Simulation summary

a-SiO₂ (4.1 OH/nm²), reaction O-H* + TiBr4 → O-TiBr3* + HBr, 1.45 nm² cell, gas at 10 Pa | transition-state theory on r2SCAN+rVV10 (remark: this method missed its lab check on sticking probabilities; a higher saddle may lie on the way; a lower path may exist; one patch of a glass that a learned potential made; the adsorbed and transition states count from slightly different forms of the surface; the slab has a lower form) | log10 of the net rate per site in s⁻¹, ignoring competing reactions (150 °C) 2.0 | log10 of the net rate per site in s⁻¹, ignoring competing reactions (250 °C) 1.4 | log10 of the net rate per site in s⁻¹, ignoring competing reactions (350 °C) 1.0 | log10 of the net rate per site in s⁻¹, ignoring competing reactions (450 °C) 0.7
bare Mo(110), reaction [C8H17S]* + MoCl5 → Cl* + [C8H17S]MoCl4* at a full inhibitor layer of 1-octanethiol (bound by OctSH → C8H17S* + ½ H2; 5.9 per nm²), less one molecule per cell,, 1.54 nm² cell, gas at 10 Pa | transition-state theory on r2SCAN+rVV10 (remark: not checked against measurements; each molecule is taken to wait as the bound ion; from a constrained structure, not a true saddle; the adsorbed precursor is ionized, so this holds only at about one per cell; the rate leaves out the wait in a deeper state, so may be far too fast; the reference layer relaxed to a lower form; the top may be a constrained point on the way into the layer; with estimated vibrations) | log10 of the net rate per site in s⁻¹, ignoring competing reactions (250 °C) 1.8 | log10 of the net rate per site in s⁻¹, ignoring competing reactions (400 °C) 2.0 | log10 of the net rate per site in s⁻¹, ignoring competing reactions (550 °C) 1.5
clean TiN(100), reaction [C6H6N]* + Ru(PhEt)(Et-chd) → [C6H6N]Ru(PhEt)* + Et-chd (Ru(PhEt)(Et-chd) = (1-ethyl-1,4-cyclohexadiene)(ethylbenzene)ruthenium) at a full inhibitor layer of aniline (bound by aniline → C6H6N* + ½ H2; 4.5 per nm²), less one molecule per cell,, 1.78 nm² cell, gas at 10 Pa | transition-state theory on r2SCAN+rVV10 (remark: not checked against measurements; from a constrained structure, not a true saddle; its electronic state is in doubt; with estimated vibrations) | log10 of the net rate per site in s⁻¹, ignoring competing reactions (150 °C) -19.5 | log10 of the net rate per site in s⁻¹, ignoring competing reactions (250 °C) -16.0 | log10 of the net rate per site in s⁻¹, ignoring competing reactions (350 °C) -13.6
β-Si3N4(0001) with 6.0 Cl and 6.0 NH per nm², reaction Cl* + SiMe3(NMe2) → NMe2* + SiMe3Cl (SiMe3(NMe2) = (dimethylamino)trimethylsilane), 1.50 nm² cell, gas at 10 Pa | transition-state theory on rev-vdW-DF2//r2SCAN+rVV10 (remark: this method missed its lab check on sticking probabilities; the saddle covers only part of the step) | log10 of the net rate per site in s⁻¹, ignoring competing reactions (150 °C) -43.3 | log10 of the net rate per site in s⁻¹, ignoring competing reactions (250 °C) -35.8 | log10 of the net rate per site in s⁻¹, ignoring competing reactions (350 °C) -30.8 | log10 of the net rate per site in s⁻¹, ignoring competing reactions (450 °C) -27.1
clean Ru(0001), reaction RuO4 → RuO4* (between the inhibitors) at a full inhibitor layer of butanal (bound by butanal → C4H7O* + ½ H2; 3.8 per nm²), 1.57 nm² cell, gas at 10 Pa | transition-state theory on optB88-vdW//r2SCAN+rVV10 (remark: not checked against measurements; from a constrained structure, not a true saddle; the adsorbed precursor is ionized, so this holds only at about one per cell; the inhibitors move aside, over an unknown barrier; the top may be a constrained point on the way into the layer; with estimated vibrations) | log10 of the net rate per site in s⁻¹, ignoring competing reactions (150 °C) 3.9 | log10 of the net rate per site in s⁻¹, ignoring competing reactions (250 °C) 3.8 | log10 of the net rate per site in s⁻¹, ignoring competing reactions (350 °C) 3.4
clean Cu(111), reaction [CH3S]* + HfCp(NMe2)3 → NMe2* + [CH3S]Hf(C5H5)(NMe2)2 (HfCp(NMe2)3 = (cyclopentadienyl)tris(dimethylamido)hafnium) at a full inhibitor layer of methanethiol (bound by MeSH → CH3S* + ½ H2; 6.1 per nm²), less one molecule per cell,, 1.48 nm² cell, gas at 10 Pa | transition-state theory on optB88-vdW//r2SCAN+rVV10 (remark: not checked against measurements; with estimated vibrations) | log10 of the net rate per site in s⁻¹, ignoring competing reactions (150 °C) -11.4 | log10 of the net rate per site in s⁻¹, ignoring competing reactions (250 °C) -9.0 | log10 of the net rate per site in s⁻¹, ignoring competing reactions (350 °C) -7.7
a-Al₂O₃ (7.2 OH/nm²), reaction C3H7O* + H* → iPrOH at a full inhibitor layer of isopropanol (bound by iPrOH + OH* → C3H7O* + H2O; 3.6 per nm²), 1.11 nm² cell | transition-state theory on ωB97M-V//r2SCAN+rVV10 (remark: r2SCAN+rVV10 missed its lab check on layers' densities and losses; one patch of a glass that a learned potential made; the slab has a lower form) | log10 of the net rate per site in s⁻¹, ignoring competing reactions (150 °C) 2.2 | log10 of the net rate per site in s⁻¹, ignoring competing reactions (250 °C) 4.8 | log10 of the net rate per site in s⁻¹, ignoring competing reactions (350 °C) 6.2 | log10 of the net rate per site in s⁻¹, ignoring competing reactions (450 °C) 7.2
clean W(110), reaction Mo(MeCp)(CO)2(NO) → Mo(MeCp)(CO)(NO)* + CO* (Mo(MeCp)(CO)2(NO) = dicarbonyl(methylcyclopentadienyl)(nitrosyl)molybdenum) at a full inhibitor layer of butanethiol (bound by BuSH → C4H9* + S* + ½ H2; 2.7 per nm²), 1.48 nm² cell, gas at 10 Pa | transition-state theory on rev-vdW-DF2//r2SCAN+rVV10 (remark: not checked against measurements; from a constrained structure, not a true saddle; other bonds change too; the inhibitors move aside, over an unknown barrier; the top may be a constrained point on the way into the layer; with estimated vibrations) | log10 of the net rate per site in s⁻¹, ignoring competing reactions (150 °C) -10.0 | log10 of the net rate per site in s⁻¹, ignoring competing reactions (250 °C) -9.0 | log10 of the net rate per site in s⁻¹, ignoring competing reactions (350 °C) -8.3
a-Si₂N₂O surface with 1.7 NH₂ nm⁻², 3.4 OH nm⁻² and 3.4 NH nm⁻², reaction SiCl4 → SiCl3* + Cl*, 1.18 nm² cell, gas at 10 Pa | transition-state theory on optB88-vdW//r2SCAN+rVV10 (remark: r2SCAN+rVV10 missed its lab check on sticking probabilities; its edge-sharing tetrahedra may be unusually reactive; one patch of a glass that a learned potential made; the product can fall back, so it assumes a further step that takes 1 s; the slab has a lower form; with estimated vibrations) | log10 of the net rate per site in s⁻¹, ignoring competing reactions (150 °C) -2.0 | log10 of the net rate per site in s⁻¹, ignoring competing reactions (250 °C) -1.9 | log10 of the net rate per site in s⁻¹, ignoring competing reactions (350 °C) -2.9 | log10 of the net rate per site in s⁻¹, ignoring competing reactions (450 °C) -4.4
a-TiO₂ (4.1 OH/nm²), reaction O-H* + HfCl4 → O-HfCl3* + HCl at a full inhibitor layer of trimethoxy(propyl)silane (bound by Si(nPr)(OMe)3 + H* → SiC5H13O2* + CH4O; 2.0 per nm²), 1.46 nm² cell, gas at 10 Pa | transition-state theory on ωB97M-V//r2SCAN+rVV10 (remark: not checked against measurements; from a constrained structure, not a true saddle; one patch of a glass that a learned potential made; the rate leaves out the wait in a deeper state, so may be far too fast; the top may be a constrained point on the way into the layer; with estimated vibrations) | log10 of the net rate per site in s⁻¹, ignoring competing reactions (150 °C) 1.1 | log10 of the net rate per site in s⁻¹, ignoring competing reactions (250 °C) 3.3 | log10 of the net rate per site in s⁻¹, ignoring competing reactions (350 °C) 3.4
bare Co(0001), reaction EtOH → C2H5O* + H* (by C-H scission; EtOH = ethanol), 0.84 nm² cell, gas at 10 Pa | transition-state theory on rev-vdW-DF2//r2SCAN+rVV10 (remark: this method missed its lab check on sticking probabilities; assumes that the H is carried off) | log10 of the net rate per site in s⁻¹, ignoring competing reactions (150 °C) -1.5 | log10 of the net rate per site in s⁻¹, ignoring competing reactions (250 °C) -1.3 | log10 of the net rate per site in s⁻¹, ignoring competing reactions (350 °C) -1.1 | log10 of the net rate per site in s⁻¹, ignoring competing reactions (450 °C) -0.9
Si(100)-(2×1), with one H on each dimer atom, reaction HfCp(OMe)3 → Hf(C5H5)(OMe)2* + OMe* (opening one of the surface's Si-Si bonds; HfCp(OMe)3 = (cyclopentadienyl)trimethoxohafnium), 1.18 nm² cell, gas at 10 Pa | transition-state theory on ωB97M-V//r2SCAN+rVV10 (remark: r2SCAN+rVV10 missed its lab check on sticking probabilities; a lower path may exist; the product can fall back, so it assumes a further step that takes 1 s; with estimated vibrations) | log10 of the net rate per site in s⁻¹, ignoring competing reactions (150 °C) -28.0 | log10 of the net rate per site in s⁻¹, ignoring competing reactions (250 °C) -26.0 | log10 of the net rate per site in s⁻¹, ignoring competing reactions (350 °C) -24.5 | log10 of the net rate per site in s⁻¹, ignoring competing reactions (450 °C) -23.5
a-HfO₂ (6.7 OH/nm²), reaction O-H* + HfCp2Me2 → O-Hf(C5H5)Me2* + CpH (HfCp2Me2 = bis(cyclopentadienyl)dimethylhafnium) at a full inhibitor layer of butanethiol (bound by BuSH + OH* → C4H9S* + H2O; 3.3 per nm²), less one molecule per cell,, 1.19 nm² cell, gas at 10 Pa | transition-state theory on HSE06-D3(BJ)//r2SCAN+rVV10 (remark: not checked against measurements; one patch of a glass that a learned potential made; with estimated vibrations) | log10 of the net rate per site in s⁻¹, ignoring competing reactions (150 °C) -7.0 | log10 of the net rate per site in s⁻¹, ignoring competing reactions (250 °C) -6.2 | log10 of the net rate per site in s⁻¹, ignoring competing reactions (350 °C) -5.6
hydroxylated monoclinic ZrO₂(1̄11) with 4.5 bridging OH nm⁻², reaction Mo(CO)6 → MoC6O6* (in which its C bonds to the surface's O), 1.33 nm² cell, gas at 10 Pa | transition-state theory on HSE06-D3(BJ)//r2SCAN+rVV10 (remark: r2SCAN+rVV10 missed its lab check on sticking probabilities; the product can fall back, so it assumes a further step that takes 1 s; with estimated vibrations) | log10 of the net rate per site in s⁻¹, ignoring competing reactions (150 °C) -2.8 | log10 of the net rate per site in s⁻¹, ignoring competing reactions (250 °C) -4.9 | log10 of the net rate per site in s⁻¹, ignoring competing reactions (350 °C) -6.3 | log10 of the net rate per site in s⁻¹, ignoring competing reactions (450 °C) -7.3
bare C54-TiSi2(001), reaction aniline → C6H6N* + H* (by C-H scission), 1.57 nm² cell, gas at 10 Pa | transition-state theory on r2SCAN+rVV10 (remark: this method missed its lab check on sticking probabilities; assumes that the H is carried off; includes a rearrangement of the surface; the slab has a lower form; with estimated vibrations) | log10 of the net rate per site in s⁻¹, ignoring competing reactions (150 °C) -1.7 | log10 of the net rate per site in s⁻¹, ignoring competing reactions (250 °C) 1.0 | log10 of the net rate per site in s⁻¹, ignoring competing reactions (350 °C) 2.4 | log10 of the net rate per site in s⁻¹, ignoring competing reactions (450 °C) 2.2